Computed values

1. a single S adatom on Mo(100): DFT (PBEsol) distance to the nearest Mo atom (at the easiest hop's saddle) 2.32 Å, height above the clean surface's outermost atom (at the easiest hop's saddle) 1.83 Å, Bader charge (at the easiest hop's saddle) -0.77 e, magnitude of its Hirshfeld spin moment (at the easiest hop's saddle) 0.00 μB
2. Zn2SnO4 [P4122], B on O's site, on the 8d site with 2 Zn + 2 Sn neighbours at a mean 2.11 Å: r²SCAN with HSE06 band edges (remark: a lower state may be missing; an unsure finite-size correction; the host's gap may be too narrow; the carriers probably lie mostly on the host's atoms) transition level above valence band (+5/+3) 1.41 eV, transition level below conduction band (+5/+3) 1.86 eV
3. amorphous In-Ga-Zn oxide (In:Ga:Zn = 2:1:1), O atom (bonded to 3 In and 1 Ga; 3.75 Å from the defect) at an O vacancy (charge +2; the missing O was bonded to 2 In and 1 Ga; nearest metals In at 2.0 Å, In at 2.3 Å, Ga at 2.5 Å, In at 3.1 Å and In at 3.4 Å): LAK on r²SCAN geometries (remark: such values missed their lab check; a learned potential made the glass; includes a lasting rearrangement of the glass) quadrupole coupling C_Q of ¹⁷O 1.43 MHz
4. aqueous etch step in which HF breaks the Si-N bond of SiF<sub>2</sub>-NH in silicon nitride modeled as the ring cluster SiF<sub>2</sub>NH(SiH<sub>2</sub>NH), associative pathway, 3 additional explicit waters, etchant concentration 1 mol/L: B3LYP-D4/C-PCM (remark: this method missed its lab check; ωB97M-V's Si-N barriers are far below those from measured etch rates) Gibbs energy rise at 25 °C (between the two points that set ωB97M-V's barrier) 32.3 kJ/mol
5. trimethylsilylated α-cristobalite SiO<sub>2</sub>(101) (2.4 OSiMe3/nm², 2.4 OH/nm²), O atom (in C5H5F3O2; bonded to C, and to Si of the surface; accepting an H bond from O) of reacted trifluoroacetylacetone (enol) (turned into C6H8F3O2 (with CH3 from the slab, on Si)), coverage 0.61 × 10¹⁴ cm⁻²: PBEsol ΔSCF on r²SCAN+rVV10 geometries (remark: not checked against measurements; one of several forms of this termination; other products may be lower) core-level O 1s binding-energy shift (relative to O bonded to C in gaseous Htfac) -1.04 eV
6. gas-phase conversion of In(CH<sub>3</sub>)<sub>3</sub> to In(CH<sub>3</sub>)<sub>2</sub>Br via protonolysis by HBr with release of CH<sub>4</sub>: transition-state theory with Eckart tunneling on PBE0-D3(BJ)//ωB97X-D3(BJ) (remark: the same calculation in ωB97M-V missed its lab check on rates) log10 of the rate constant in cm³ molecule⁻¹ s⁻¹ (100 °C, high-pressure limit) -12.8, log10 of the rate constant in cm³ molecule⁻¹ s⁻¹ (200 °C, high-pressure limit) -12.9, log10 of the rate constant in cm³ molecule⁻¹ s⁻¹ (300 °C, high-pressure limit) -12.9, log10 of the rate constant in cm³ molecule⁻¹ s⁻¹ (400 °C, high-pressure limit) -12.9
7. wurtzite ZnO [P63mc], Mg on Zn's site next to a vacancy of O, net spin 0 μB at charge +2 and 1 μB at charge +1: HSE06 hybrid DFT (remark: one charge is never the lowest (negative U); the pair isn't bound at some charges; from an extrapolated curve; such values missed their lab check) relaxation energy (charge +1, from the geometry of charge +2) 1.03 eV, Huang Rhys factor (charge +1, from the geometry of charge +2) 54
8. H-terminated Ge(100)-(2×1) (one H per dimer atom), band of the C-C stretch of CH3 bonded to C (mixed with the rock of CH3 bonded to C; N-C stretch of CH2 bonded to C and N; the lower in wavenumber of 2 such; 3 modes per cell) at the reacting site after the step Ge-H* + Hf(NEtMe)4 → Ge-Hf(NEtMe)3* + HNEtMe, supercell cross-section 1.3 nm²: r²SCAN+rVV10 (remark: the product may have lower forms) harmonic wavenumber of the band's lowest mode 897 cm-1, harmonic wavenumber of the band's highest mode 907 cm-1
9. alpha-Al<sub>2</sub>O<sub>3</sub>, N<sub>i</sub>, total magnetic moment 1 μB for q = 0 and 0 μB for q = -1, metastable configuration at q = -1: DD-r²SCAN (remark: such values missed their lab check) relaxation energy (charge 0, from the geometry of charge -1) 1.72 eV, Huang Rhys factor (charge 0, from the geometry of charge -1) 24, effective phonon energy (charge 0, along the 0/-1 configuration coordinate) 66 meV, relaxation energy (charge -1, from the geometry of charge 0) 1.75 eV, Huang Rhys factor (charge -1, from the geometry of charge 0) 24, effective phonon energy (charge -1, along the 0/-1 configuration coordinate) 66 meV
10. monoclinic ZrO2 [P21/c], C on O's site next to Y on Zr's site, in its lowest form at each charge: HSE06 hybrid DFT (remark: not checked against measurements) transition level above valence band (+3/+2) 3.03 eV, pressure coefficient of the transition level's height above the valence band (+3/+2) -58 meV/GPa, pressure coefficient of the transition level's depth below the conduction band (+3/+2) 55 meV/GPa
11. amorphous In-Ga-Zn-O (In:Ga:Zn = 5:1:3), Zn atom (bonded to 4 O; 3.13 Å from the defect) at an O vacancy (charge +2; the missing O was bonded to 3 In and 1 Zn; nearest metals Zn at 2.1 Å, In at 2.5 Å, In at 2.6 Å, In at 2.8 Å and Zn at 3.1 Å): LAK on r²SCAN geometries (remark: such values missed their lab check; a learned potential made the glass; includes a lasting rearrangement of the glass) quadrupole coupling C_Q of ⁶⁷Zn -5.8 MHz
12. HN(CH<sub>3</sub>)<sub>2</sub>(a) → CH<sub>3</sub>NHCH<sub>2</sub>(a) + H(a) on CoSi<sub>2</sub>(110)-Co/Si: RPBE//rev-vdW-DF2 (remark: not checked against measurements) reaction energy (each species adsorbed separately) 0.19 eV
13. amorphous Y2Si2O7, one H2O molecule, at one cell's lowest site, centred 2.37 Å from the nearest atom of the undisturbed glass, closest contact H to O 1.75 Å, at rest: r²SCAN+rVV10 (remark: a learned potential made the glass; for the intact gas, which may also react with the glass) harmonic wavenumber of the guest with the glass held still (highest mode) 3600 cm-1, harmonic wavenumber of the guest with the glass held still (2nd highest mode) 3280 cm-1, harmonic wavenumber of the guest with the glass held still (3rd highest mode) 1630 cm-1, harmonic wavenumber of the guest with the glass held still (4th highest mode) 810 cm-1, harmonic wavenumber of the guest with the glass held still (5th highest mode) 690 cm-1, harmonic wavenumber of the guest with the glass held still (6th highest mode) 550 cm-1
14. Zn replacing Hf near the interface of an amorphous HfO<sub>2</sub> layer on amorphous InGaZn<sub>4</sub>O<sub>7</sub>, interface 2, depth 1.9 Å into a-HfO<sub>2</sub>, 8 oxygen neighbors: r2SCAN meta-GGA (remark: one site in one model; shallow levels aren't counted; includes a wider rearrangement of the stack) stable charge with the Fermi level at the VBM of amorphous InGaZn4O7 0.00 e, stable charge with the Fermi level at the CBM of amorphous InGaZn4O7 -2 e
15. cubic Sc<sub>2</sub>O<sub>3</sub>, Cd<sub>Sc</sub>, substitutional site 8a, coordination number 6 with O ligands, mean bond length at the site 2.12 Å: HSE06 hybrid DFT (remark: this charge state isn't settled) distance from the Cd atom to its nearest neighbour, O (charge +1) 2.17 Å, displacement of the Cd atom from the lattice site (charge +1) 0.00 Å, distance from the Cd atom to its nearest neighbour, O (charge -1) 2.28 Å, displacement of the Cd atom from the lattice site (charge -1) 0.00 Å
16. polar o-ZrO<sub>2</sub> co-doped on the cation sublattice with Mg (6.25%) and W (6.25%), cell and ions relaxed to zero stress, single Zr<sub>28</sub>Mg<sub>2</sub>W<sub>2</sub>O<sub>64</sub> SQS cell, single-domain state, 1 along the long axis, 3 along P measured from the fluorite phase: r2SCAN meta-GGA (remark: not checked against measurements) elastic constant C44 79 GPa, elastic constant C55 69 GPa, elastic constant C66 105 GPa